{"formula": "clean α-Al₂O₃(0001) surface", "case": "surface Al atom (bonded to 3 O, and to C of the adsorbate; 0.5 Å above the adsorbate-free surface's top heavy atom) beside intact adsorbed C2H2, coverage 0.73 per nm²", "xc": "PBEsol ΔSCF on r²SCAN+rVV10 geometries", "Al 2p3/2 binding energy shift relative to the substrate peak [eV]": -0.42}